{"compound": "cubic AuBa2IrZn6", "space_group": "Fm-3m", "method": "r2SCAN", "Ba 5p PDOS per atom integrated over occupied states": 6.0, "mean energy of the filled barium 5p states measured from the Fermi level [eV]": -14.50, "Ir 5d PDOS per atom integrated over occupied states": 8.7, "mean energy of the filled iridium 5d states measured from the Fermi level [eV]": -2.99, "Au 5d PDOS per atom integrated over occupied states": 9.7, "mean energy of the filled gold 5d states measured from the Fermi level [eV]": -5.49}
{"compound": "Bi2InSe4Cl", "space_group": "C2/m", "method": "r2SCAN+rVV10", "modulus of rigidity (G) [GPa]": 20.5, "modulus of elasticity [GPa]": 51.9, "lateral contraction ratio ν": 0.26, "mass per unit volume [g/cm^3]": 7.02, "modulus of hydrostatic compression [GPa]": 27.9, "universal anisotropy index A^U": 2.7}
{"compound": "monoclinic AuS2Y", "space_group": "C2/c", "method": "r2SCAN+rVV10", "hole effective mass along the b axis [m_0]": 0.41, "hole effective mass mh* at 18° from the (100) normal [m_0]": 0.54, "mh* (18° from c) [m_0]": 0.98}
{"compound": "cubic AuBaSr3", "space_group": "Pm-3m", "method": "r2SCAN", "unscreened Drude ħω_p [eV]": 2.38, "energy of the lowest plasmon mode [eV]": 4.17, "width Δ(ħω) of the transparency band above the plasmon [eV]": 0.15, "plasmonic quality factor −ε1/ε2 at 633 nm": 0.65, "solar absorptance αs (opaque) [%]": 39, "luminous transmittance T_lum for a 10 nm thin film [%]": 50}
{"compound": "orthorhombic Cu4Pt3Ti4", "space_group": "Immm", "method": "r2SCAN", "absolute value of the spin moment μS at the Ti site (SOC included) [μB]": 0.33}
{"compound": "cubic Ni3OPt", "space_group": "Pm-3m", "method": "r2SCAN", "ħω_p [eV]": 3.94, "square root of the mean-square Fermi velocity [×10⁵ m/s]": 3.32, "bulk resistivity × electron mean free path [×10⁻¹⁶ Ω m²]": 11.4, "transport spin polarisation [%]": -24}
{"compound": "MoCoIr2", "space_group": "Cmcm", "method": "r2SCAN", "abs(CQ) for Co [MHz]": 18.1, "highest pure quadrupole resonance frequency of cobalt [MHz]": 3.77}
{"compound": "orthorhombic BaBi3In", "space_group": "Pmn21", "method": "r2SCAN+rVV10", "hyperbolic bandwidth [eV]": 0.00, "avg. Im ε_inter for λ from 800 to 2500 nm": 36}
{"compound": "LaTiTa3O11", "space_group": "C2", "method": "r2SCAN", "formation energy from the elements [eV atom⁻¹]": -3.32}
{"compound": "tetragonal Ca2GaGe3Pt4", "space_group": "P-4m2", "method": "r2SCAN", "hyperbolic bandwidth [eV]": 0.00, "avg. Im ε_inter for λ from 800 to 2500 nm": 42}
{"compound": "triclinic CeCl8Cu2Na", "space_group": "P-1", "method": "HSE06", "calculated smallest direct band-gap energy Eg,dir [eV]": 0.93}
{"compound": "NaNiAl3Cl12", "space_group": "P21/c", "method": "r2SCAN+U+rVV10", "valence band effective density of states Nv at 300 K [cm⁻³]": 5e+20, "separation of the two highest valence bands in the VBM spin channel [eV]": 0.00, "splitting between the highest spin-up and highest spin-down valence states [eV]": 0.16}
{"compound": "monoclinic Cl6F2Mn", "space_group": "C2/m", "method": "r2SCAN+rVV10", "ħω_p [eV]": 1.90, "square root of the mean-square Fermi velocity [×10⁵ m/s]": 2.68, "bulk resistivity × electron mean free path [×10⁻¹⁶ Ω m²]": 42.5, "minimum plasma energy ħω_p [eV]": 0.20, "largest principal value of ωp [eV]": 3.20, "best-axis ρλ [×10⁻¹⁶ Ω m²]": 15.5}
{"compound": "orthorhombic MgRhSi", "space_group": "Pnma", "method": "r2SCAN", "average Bader charge of Mg [e]": 1.63, "average Bader charge of Rh [e]": -1.62, "average Bader charge of Si [e]": -0.01}
{"compound": "antifluorite potassium hexachloroplatinate", "measured": "refractive index 1.825 (at 589 nm, approximate)", "method": "r2SCAN+rVV10 shifted to the HSE06 gap", "static refractive index n(0)": 1.93, "electronic contribution to the dielectric constant": 3.71, "n at 589 nm": 2.00, "constringence": 17, "direct absorption edge (α = 1 μm⁻¹) [eV]": 3.58, "calculated E_onset − Eg [eV]": 0.51}
{"compound": "orthorhombic FeIr2", "space_group": "Cmcm", "method": "r2SCAN", "(ρλ)_max (worst transport axis) [×10⁻¹⁶ Ω m²]": 17.9}